Computed values

formula	system	theory	remark	favored defect charge state with the Fermi level at EV of β-Ga2O3 [e]	stable defect charge with Fermi energy at the conduction band bottom of β-Ga2O3 [e]
C on O's site near the interface of amorphous Al2O3 on β-Ga2O3(-201)	3.4 Å into the β-Ga2O3 from interface 1	r2SCAN	one site in one model; shallow levels aren't counted; includes a wider rearrangement of the stack; a more oxidized form may be more stable; its depth differs with its charge	4	-1